Computed values

compound, system, method, remark, isotropic hyperfine constant a(²⁹Si) [MHz], axial component b of the ²⁹Si hyperfine tensor (A∥ = a + 2b) [MHz]
4H-SiC, "B–C defect pair (BSi–CSi), 4H polytype, charge 0, spin 1/2, on the quasi-cubic site of Si and the quasi-cubic site of Si, about C1 symmetry, nucleus: Si with 4 C at 1.86 to 1.92 Å, 1.92 Å from the atom with the most spin", HSE06, the isotropic part lacks core polarization, 31.1, 1.42